Computed values

5-layer stack of MoS2 in AbA BcB CbC BcB CbC stacking, atomic planes listed from the bottom, A/B/C for anions and a/b/c for cations by rev-vdW-DF2 (remark: not checked against measurements) -> a (constrained to the monolayer lattice constant a$_{ML}$) 3.163 angstrom, interlayer binding energy E$_b$ per interface 22.74 meV/Å², potential step ΔV (upper minus lower vacuum) -63.1 mV, out-of-plane 2D polarisation (positive upwards) -0.559 pC/m
a 4-layer stack of WS2 in AbA CaC AbA BcB stacking, sites lettered from the bottom, anions in capitals by LDA (remark: not checked against measurements) -> a (constrained to the monolayer lattice constant a$_{ML}$) 3.131 angstrom, potential step ΔV (upper minus lower vacuum) -78.9 mV, out-of-plane 2D polarisation (positive upwards) -0.699 pC/m
0°-aligned WSe$_2$ bilayer undergoing interlayer slip from AbA-BcB to AbA-CaC stacking, under -2% biaxial strain, stacking listed bottom to top, anions in uppercase by r2SCAN+rVV10 (remark: not checked against measurements) -> lattice parameter fixed to that of the isolated monolayer at the same strain 3.237 angstrom, change in the electrostatic potential step (top vacuum minus bottom vacuum) 81.1 mV, switchable 2D polarization (half the absolute change in out-of-plane dipole moment per unit area) 0.359 pC/m, interlayer cohesive energy 21.83 meV/Å², barrier height along the sliding path 13.20 meV per unit cell, activation energy per unit area for layer sliding 1.454 meV/Å²